According to DFT-r2SCAN, a Ga atom (bonded to 4 O; 2.49 Å from the defect) at interstitial H (charge +1; as a hydroxyl; nearest metals Ga at 2.4 Å, Ga at 2.5 Å, Ga at 2.9 Å, Ga at 3.1 Å and Zn at 3.3 Å) in amorphous GaZnO_x (Ga/Zn = 5/1) (remark: not checked against measurements; a learned potential made the glass; without the cell's charged background, about 0.2 eV higher per unit of positive charge; with the core hole its sign may differ) has an initial-state Ga 1s binding-energy shift (relative to its element's mean in the defect-free film) of 0.35 eV and an initial-state Ga 1s binding-energy shift (relative to the same atom without the defect) of 0.37 eV.